First-principles data

Formula & Symmetry & System & measured & Functional & Remark & Result \\
\hline
PtNiSi2 (platinum nickel silicide) & Pmn21 & (100)-oriented surface, 10.6 Å slab & - & MACE-MPA-0 (machine-learned potential) & - & specific surface energy 1.6 J/m^2 \\
HfZr2CN2 & P-3m1 & - & - & PET-OMat-S (machine-learned potential) & - & Voigt–Reuss–Hill shear modulus 148.3 GPa; VRH-averaged elastic modulus E 365.9 GPa; elastic stiffness constant C11 426.9 GPa; elastic stiffness constant C12 128.4 GPa; elastic stiffness constant C13 138.9 GPa; elastic stiffness constant C33 393.6 GPa \\
WMo3Te8 & P-6m2 & neutral Te vacancy (site 4 of 4), 36-atom cell & - & rev-vdW-DF2 & - & total spin moment per cell 1.978 μ_B; highest spin magnetic moment among all atomic sites 0.579 μ_B \\
Ba2SO5 & C2/m & - & - & GGA-PBE & - & E_f -2.3 eV per atom \\
ordered W0.5Mo0.5Te2 & P21/m & - & - & PBE+D3(BJ) & - & density of electronic states g(E) within roughly 0.4 eV on either side of the Fermi level 0.335 states/eV per atom \\
MoIr & P-6m2 & (11-20) surface, 8.3 Å film & - & GGA-PBEsol & - & specific surface energy 3.4 J/m^2 \\
In2AlAs3 (indium aluminum arsenide) & P3m1 & Ge_Al defect, sublattice concentration 1/4 & - & r²SCAN & - & theoretical electronic gap between occupied and empty levels 0.000 eV \\
MoGeSi(110) & I4mm & 4.6 Å slab & - & PBE+D2 & - & theoretical band gap 0.0 eV \\
Ta6CN2 & P312 & - & - & PET-MAD-S 1.6 (machine-learned potential) & - & E_f -1.0 eV per atom \\
HfZrCN(11-20) & R3m & 9.7 Å slab & - & GGA-PBE & - & electron work function 3.2 eV \\
TaMoO4 (tantalum molybdenum oxide) & P21/c & (001)-oriented surface, 5.0 Å slab & - & GGA-PBEsol & - & theoretical band gap 0.0 eV \\
In2O3 (indium oxide) & C2/m & (100)-oriented surface, 5.8 Å slab & In2O3 (Ia-3): ionisation energy = 8.15 eV & PW91 & - & ionization potential (IP) 6.4 eV \\
alpha-CsPbI3 & Pm-3m & - & - & GW (G0W0@PBE) & - & theoretical band gap 2.1 eV \\
B1 NaI(110) & - & 11.3 Å slab & NaI (Fm-3m): ionisation energy = 7.3 eV (photoemission threshold) & GGA-PBEsol & - & ionization potential (IP) 5.6 eV \\
PbCdTe2 (lead cadmium telluride) & R-3m & (11-20)-oriented surface, 8.7 Å slab & - & LDA & - & avg. NN distance r_NN 2.836 Å; z_max − z_min of the slab's atomic positions 7.247 Å; shortest interatomic contact 2.767 Å \\
ordered Hf0.5Zr0.5C(110) & P4/mmm & 9.3 Å slab & - & LDA & doubtful: the k-mesh, or the interpolation on it, may be too coarse & density of electronic states g(E) within roughly 0.2 eV on either side of the Fermi level 0.162 states/eV per atom \\
AgCuIn4 intermetallic & I422 & (100)-oriented surface, 10.3 Å slab & - & r²SCAN & - & electron work function 4.0 eV \\
ThPdSn & F-43m & (110) surface, 7.1 Å film & - & GGA-PBEsol & - & specific surface energy 1.5 J/m^2 \\
FeCo4 intermetallic & I4/mmm & (110)-oriented surface, 3.5 Å slab & - & revPBE & doubtful: it includes the strain energy of another functional's geometry & specific surface energy 2.5 J/m^2 \\
ordered Sb2S1.5Te1.5 & P21/m & - & - & MACE-MPA-0+D3(BJ) (machine-learned potential) & - & E_f -0.2 eV per atom \\
Ni2AlAs (nickel aluminum arsenide) & Pmn21 & - & - & PET-OMat-S (machine-learned potential) & - & Voigt–Reuss–Hill shear modulus 41.29 GPa; VRH-averaged elastic modulus E 112.0 GPa; Hill-averaged Poisson ratio 0.356; isotropic aggregate V_P 5.215 km s⁻¹; S-wave velocity of the polycrystalline material 2.467 km s⁻¹; θ_D from the mean sound velocity 347.8 K \\
ordered LiTa0.75Nb0.25O3 & R3 & - & - & GGA-PBEsol & doubtful & m_e* 1.12 mₑ \\
ordered Mg0.5Cd0.5O & P4/mmm & - & - & GGA-PBE & - & cell volume per atom 12 Å^3/atom \\
BeSnAs2 & R3m & - & - & SCAN & - & theoretical band gap 0.2 eV \\